The reaction Ta(NMe2)5 → Ta(NMe2)4* + NMe2* (Ta(NMe2)5 = pentakis(dimethylamido)tantalum) on bare W(110) (1.13 nm² cell, gas at 10 Pa) was studied in transition-state theory on rev-vdW-DF2//r2SCAN+rVV10 (remark: this method missed its lab check on sticking probabilities; the adsorbed molecule has a nearly broken bond), where its log10 of the net rate per site in s⁻¹ at 150 °C, ignoring competing reactions equals 4.1, its log10 of the net rate per site in s⁻¹ at 250 °C, ignoring competing reactions equals 4.1, its log10 of the net rate per site in s⁻¹ at 350 °C, ignoring competing reactions equals 4.0 and its log10 of the net rate per site in s⁻¹ at 450 °C, ignoring competing reactions equals 4.0.

Within transition-state theory on HSE06-D3(BJ)//r2SCAN+rVV10, the reaction WCl4* + H2 → WHCl3* + HCl on amorphous Al2O3 with an OH density of 7.2 per nm², holding the product of O-H* + WCl5 → O-WCl4* + HCl (at a gas pressure of 10 Pa, in a 1.11 nm² simulation cell) (remark: not checked against measurements; one patch of a glass that a learned potential made; the precursor's own reaction is doubtful; the slab has a lower form) is found to have a log10 of the net rate per site in s⁻¹ at 150 °C, ignoring competing reactions of -9.8, a log10 of the net rate per site in s⁻¹ at 250 °C, ignoring competing reactions of -7.4, a log10 of the net rate per site in s⁻¹ at 350 °C, ignoring competing reactions of -5.8 and a log10 of the net rate per site in s⁻¹ at 450 °C, ignoring competing reactions of -4.7.

The reaction HfCp(OMe)3 → C8H13HfO3* + H* (by C-H scission; HfCp(OMe)3 = (cyclopentadienyl)trimethoxohafnium) on bare Ru(0001) (1.01 nm² cell, gas at 10 Pa) was studied in transition-state theory on r2SCAN+rVV10 (remark: this method missed its lab check on sticking probabilities; assumes that the H is carried off; crowded by its periodic images), where its log10 of the net rate per site in s⁻¹ at 150 °C, ignoring competing reactions equals 4.1, its log10 of the net rate per site in s⁻¹ at 250 °C, ignoring competing reactions equals 4.1, its log10 of the net rate per site in s⁻¹ at 350 °C, ignoring competing reactions equals 4.1 and its log10 of the net rate per site in s⁻¹ at 450 °C, ignoring competing reactions equals 4.0.

Within transition-state theory on rev-vdW-DF2//r2SCAN+rVV10, the reaction O-H* + MoO2Cl2 → O-MoO2Cl* + HCl at a full inhibitor layer of butyl(dimethylamino)dimethylsilane (bound by SiMe2(nBu)(NMe2) + H* → SiC6H15* + C2H7N; 2.1 per nm²), less one molecule per cell, on amorphous SiO2 with 4.1 OH/nm² (at a gas pressure of 10 Pa, in a 1.45 nm² simulation cell) (remark: not checked against measurements; one patch of a glass that a learned potential made; the slab has a lower form; with estimated vibrations) is found to have a log10 of the net rate per site in s⁻¹ at 250 °C, ignoring competing reactions of -2.3, a log10 of the net rate per site in s⁻¹ at 400 °C, ignoring competing reactions of -2.0 and a log10 of the net rate per site in s⁻¹ at 550 °C, ignoring competing reactions of -1.7.